DFT results

ZnAl2GeN4 [I-42m] / AMSET without the carriers' screening of phonons (r²SCAN's bands fitted to HSE06's, with spin-orbit coupling) / relative contribution of polar optical phonons to electron scattering in the pure crystal at 600 K: 93 % / n-type power factor anisotropy at 600 K (AMSET, best-axis peak over worst-axis value at the same doping): 1.3 / peak n-type thermoelectric power factor S²σ at 600 K along the most favorable axis, from AMSET: 4.3 μW/(cm K²) / σ (AMSET, n_e = 10¹⁹ cm⁻³, T = 600 K): 91 S/cm / AMSET-calculated mobility at 600 K for an electron concentration of 10¹⁹ cm⁻³: 57 cm²/(V s)
Mg₃NiO₄ [No. 139] / r²SCAN+U / maximum local moment m_max: 1.66 μ_B / volume magnetization μ_0M: 0.00 T / ferromagnetic stabilization energy relative to the lowest competing magnetic order: -93 meV per magnetic atom
ReNi7 [Fm-3m] / r2SCAN meta-GGA / formation energy from the elements: 0.1 eV atom⁻¹
Y4Sb3S [R-3m] / r²SCAN+rVV10 / mass density: 5.73 g/cm3 / E_hull (compound itself excluded from the hull): 33 meV per atom / E_coh: 5.20 eV atom⁻¹ / DOS at E_F: 0.22 per eV per atom